First-principles data

According to harmonic transition-state theory on r²SCAN+rVV10//rev-vdW-DF2, cyclo[C(CH2)CHCHCHCH]* + O* → cyclo[C(CH)CHCHCHCH]* + OH* on Ir(100) (remark: the same calculation in rev-vdW-DF2 missed its lab check on barriers) has a log10 of the site-normalized forward rate constant in s⁻¹ at unit coverages, 200 °C of 0.4, a log10 of the site-normalized forward rate constant in s⁻¹ at unit coverages, 300 °C of 2.5, a log10 of the site-normalized forward rate constant in s⁻¹ at unit coverages, 400 °C of 4.1 and a log10 of the reverse reaction rate per site in s⁻¹ at unit coverages and 300 °C of 2.6.

At the r2SCAN level, a Ga_Al-H_i pair in 2H-aluminum nitride (charge -1, Cs symmetry, local vibrational mode: the 2nd highest of 3) shows a Δω_harm (H→D at the defect) of -477.8 cm-1 and a harmonic H/D frequency ratio with the defect's H replaced by D of 1.391.

At the ωB97X-D3(BJ) level, the reactant complex of the gas-phase ligand exchange Ir(CH2CHCHCH2)Cp + AlCl3 → Ir(CH2CHCHCH2)Cl + AlCpCl2 (singlet state) shows a d(Al–C) for the bond formed by the reaction of 2.91 Å and a MBO of the Al–C bond that forms in the reaction of 0.05.

At the r²SCAN+rVV10 level, the band of the O-H stretch of weakly hydrogen-bonded OH bonded to Si (the higher in wavenumber of 2 such; 4 modes per cell) at the reacting site after the step O-MoOCl3* + H2O → O-MoOCl2(OH)* + HCl (earlier: MoOCl4 binds at O-H and loses Cl as HCl) on α-cristobalite SiO2(101) slab bearing 4.9 single silanols (≡Si-OH) per square nanometer of surface (slab model with a cell area of 1.6 nm²) (remark: not checked against measurements; the product may have lower forms) shows an IR band intensity per simulation cell (electric field along the surface normal) of 40 km/mol.

At the r²SCAN+rVV10 level, polar orthorhombic (Pca21) HfO2 with Gd on 6.25% of the cation sites and compensating vacancies on 1.56% of the O sites (Hf30Gd2O63 SQS supercell, one configuration, matched to the polar phase's (001) plane at -3% biaxial strain, own lowest-energy orientation) shows a mean Bader net atomic charge on gadolinium of 2.19 e, a mean Bader net atomic charge on hafnium of 2.72 e and a mean Bader net atomic charge on oxygen of -1.36 e.

According to PBE0-D3(BJ)//ωB97X-D3(BJ), the ligand-exchange pathway from WBr5 + BCl3 to WBr4Cl + BBrCl2 in the gas phase (remark: not checked against measurements; strong spin-orbit coupling is left out) has an enthalpy of reaction at 298 K of 12.5 kJ/mol.

At the r2SCAN level, a (0001)-oriented surface of hexagonal niobium disilicide (NbSi2) [P6222] (C40 structure, 19.7 Å thick slab, relaxed (1×1) surface cell, cleaved at an interlayer spacing of 2.19 Å, mixed Nb–Si termination on both surfaces, Si atom 2.19 Å below the topmost atom) (remark: r2SCAN probably overstates the clean faces' magnetism) shows an out-of-plane displacement Δz from the bulk site (positive outward) of 0.03 Å, a displacement parallel to the surface from the ideal bulk site of 0.02 Å, a Bader charge of -0.42 e and a shortest Si-Nb interatomic distance of 2.551 Å.

According to RPBE, Cu in place of Mo at the coincidence heterointerface of tetragonal MoSi2(110) and pure Ti(0001) (Γ = 1/0.71 atoms/nm², 4:9 interface supercell, twisted by 0.1°, Ti lattice strained 2.8% and 2.5%) (remark: the same calculation in r2SCAN missed its lab check; an idealized interface, with no sites tried inside the Ti; the conductor would break within itself first) has a Rice-Wang change in work of separation per solute atom, solute on the Ti fracture surface (negative if embrittling) of 0.76 eV.

According to RPBE on rescaled r²SCAN geometries, the point defect O_i in cubic cobalt disilicide (CoSi2) [Fm-3m] (lowest-energy site, O referenced to H2O with H2 as by-product) (remark: not checked against measurements) has a solution energy E_sol excluding zero-point energy of 1.79 eV and a dissolution energy with r2SCAN zero-point correction of 1.57 eV.

At the HSE06 on r²SCAN geometries level, substitutional Pd on the Si site at the 30° Shockley partial dislocation in cubic silicon (Si) [Fd-3m] (Burgers vector 1/6⟨112⟩, line along ⟨110⟩, glide plane (111), core structure: glide set, with its core atoms paired along the line, one defect per 15.4 Å of line) (remark: the same calculation in r2SCAN missed its lab check) shows an Eb to the dislocation (q = 0, Eb > 0 attractive) of 1.33 eV and an Eb to the dislocation (q = -1, Eb > 0 attractive) of 1.42 eV.

According to HSE06, Sn on Ga's site next to Zn on Ga's site in beta-Ga2O3 [C2/m] (charge +1, spin 1/2, on the Ga site with 4 O at a mean 1.84 Å and the Ga site with 6 O at a mean 2.00 Å, about Cs symmetry, nucleus: Ga with 6 O at 1.92 to 2.08 Å, 2.05 Å from the atom with the most spin, mean of 2 alike) (remark: the isotropic part lacks core polarization) has an isotropic hyperfine parameter a(⁶⁹Ga) of -50.4 MHz and a ⁶⁹Ga anisotropic hyperfine parameter b (A∥ = a + 2b) of -0.62 MHz.

At the PBEsol on r²SCAN geometries level, the point defect Pd_C in cubic hafnium carbide (HfC) [Fm-3m] (chemical potentials bounded by the elemental phases or spontaneous vacancy formation, competing compounds not considered) (remark: not checked against measurements) shows a solution energy of Pd under Hf-rich conditions, relative to bulk Pd of 2.83 eV and a solution energy of Pd under C-rich conditions, relative to bulk Pd of 4.05 eV.

At the harmonic transition-state theory on r²SCAN+rVV10//rev-vdW-DF2 level, cyclo[C(O)CCH2CHCHCCHCH]* → cyclo[C(O)CCHCHCHCCHCH]* + H* on Rh(100) (remark: the same calculation in rev-vdW-DF2 missed its lab check on barriers) shows a log₁₀ of the forward rate constant kf (s⁻¹) at 200 °C of 6.4, a log₁₀ of the forward rate constant kf (s⁻¹) at 300 °C of 7.6, a log₁₀ of the forward rate constant kf (s⁻¹) at 400 °C of 8.5 and a log10 of the reverse reaction rate per site in s⁻¹ at unit coverages and 300 °C of 4.9.

At the HSE06 on r²SCAN geometries level, an O atom (bonded to 3 In at 2.05 to 2.09 Å) in amorphous In-Ga oxide (In:Ga = 1:2) (defect-free, quenched sample 8) (remark: such values missed their lab check; a learned potential made the glass) shows a ¹⁷O quadrupolar coupling constant C_Q of 5.60 MHz.

According to LAK on r²SCAN geometries, an O atom (bonded to 3 In and 1 Zn; 2.74 Å from the defect) at an O vacancy (charge +2; the missing O was bonded to 1 In and 3 Zn; nearest metals Zn at 1.9 Å, Zn at 2.4 Å, Zn at 2.4 Å, In at 2.6 Å and Zn at 3.1 Å) in amorphous In-Ga-Zn oxide (In:Ga:Zn = 2:1:2) (remark: such values missed their lab check; a learned potential made the glass) has a ¹⁷O quadrupolar coupling constant C_Q of -2.39 MHz.

At the binary-encounter-Bethe (BEB) theory on G0W0 levels//ωB97X-D3(BJ) level, gaseous OsMe3 (name: trimethylosmium) (remark: not checked against measurements) shows a ⟨σ_ion v⟩ for Maxwellian electrons at kT_e = 2 eV of 1.4e-15 m³/s, a ⟨σ_ion v⟩ for Maxwellian electrons at kT_e = 3 eV of 7.7e-15 m³/s, a ⟨σ_ion v⟩ for Maxwellian electrons at kT_e = 5 eV of 3.7e-14 m³/s and a ⟨σ_ion v⟩ for Maxwellian electrons at kT_e = 10 eV of 1.6e-13 m³/s.